{"compound": "TiN", "space_group": "Fm-3m", "system": "kink in the step along [010] on the (100) surface, unreconstructed, from the vicinal (21 -1 5) surface with kinks 10.5 Å apart and terraces 8.8 Å wide, the sort of kink that has 0.5 more N atoms than the crystal and its terraces would have, mean over the Ti atoms with 5 neighbours within 2.53 Å", "method": "GGA-PBEsol", "outward displacement from the bulk site (normal to the vicinal surface) [Å]": -0.14, "mean change in its bond lengths from the bulk [%]": -1.9, "centre of its occupied d states (relative to the Fermi level) [eV]": -3.61}
{"compound": "amorphous InGaZnO4", "system": "24 Ga atoms, defect-free, quenched sample 8", "method": "r²SCAN with semicore states", "remark": "such values missed their lab check; a learned potential made the glass", "mean size of the quadrupole coupling C_Q of ⁷¹Ga (over all) [MHz]": 18.5, "mean size of the quadrupole coupling C_Q of ⁷¹Ga (over the 19 bonded to 4 O) [MHz]": 17.7, "mean size of the quadrupole coupling C_Q of ⁷¹Ga (over the 5 bonded to 5 O) [MHz]": 21.7}